Computed values

dehydrated a-SiO<sub>2</sub> (strained, exposed Si sites, 1.4 free OH nm⁻²), C atom (bonded to 2 H, N and C) of intact adsorbed (3-aminopropyl)triethoxysilane, adsorption density 0.69 nm⁻² | HSE06 ΔSCF on r²SCAN+rVV10 geometries (remark: its lab check passed, but had no case like this; one small patch, and a learned potential made the glass; the surface is metastable, as it has a lower form) | C 1s binding energy (referenced to the vacuum level of the adsorbate-free surface, calibrated to one measured line) 292.44 eV
monoclinic HfO<sub>2</sub> (-111) surface after fluorination (18.3 × 10¹⁴ F atoms/cm²), C atom (bonded to H, N and 2 C; one of 2 alike) of intact adsorbed SiH3(NiPr2), adsorption density 0.76 nm⁻² | HSE06 ΔSCF on r²SCAN+rVV10 geometries (remark: its lab check passed, but had no case like this; the surface is metastable, as it has a lower form; a bond of the surface opens) | C 1s binding energy (referenced to the vacuum level of the adsorbate-free surface, calibrated to one measured line) 291.42 eV
pristine copper (111) substrate, C atom (bonded to O and Ni) of intact adsorbed Ni(CO)4, adsorption density 1.14 nm⁻² | r²SCAN ΔSCF on r²SCAN+rVV10 geometries (remark: its lab check passed, but had no case like this) | BE(C 1s) relative to the Fermi edge with single-line experimental calibration 286.66 eV
hydroxylated m-ZrO<sub>2</sub>(-111) at a bridging OH coverage of 4.5 nm⁻², C atom (bonded to 2 H, C and Ga; C-C 1.53 Å, C-Ga 1.98 Å; one of 2 alike) of intact adsorbed GaEt3, adsorption density 0.75 nm⁻² | PBEsol ΔSCF on r²SCAN+rVV10 geometries (remark: its lab check passed, but had no case like this; a bond of the surface opens) | C 1s binding energy (referenced to the vacuum level of the adsorbate-free surface, calibrated to one measured line) 288.14 eV